Simulation summary

r2SCAN gives a Zn atom (bonded to 4 O; 3.92 Å from the defect) at an O vacancy (charge 0; the missing O was bonded to 2 In and 1 Ga; nearest metals Ga at 1.1 Å, In at 2.0 Å, In at 3.0 Å, Zn at 3.2 Å and In at 3.6 Å) in InGaZnO4 quenched into the amorphous state at 270 K ps⁻¹ (remark: not checked against measurements; a learned potential made the glass; includes a lasting rearrangement of the glass; with the core hole its sign may differ) an initial-state ΔBE(Zn 1s) vs. the Zn mean in the defect-free film of -0.36 eV and an initial-state ΔBE(Zn 1s) vs. the same atom without the defect of -0.09 eV.